Computed values

When neutral interstitial O (O_i) in hexagonal BaPtTe in P6_3/mmc, hexagonal (24-atom host supercell, chemical potentials taken from the elemental phases) is calculated with SevenNet-l3i5 (machine-learned potential), the formation energy is -1.12 eV.

When a neutral vacancy on the Ba sublattice (V_Ba) in orthorhombic AgBaS2SeY in Cmcm, orthorhombic (36-atom host supercell, chemical potentials taken from the elemental phases) is calculated with MACE-MPA-0+D3(BJ) (machine-learned potential), the formation energy is 5.17 eV.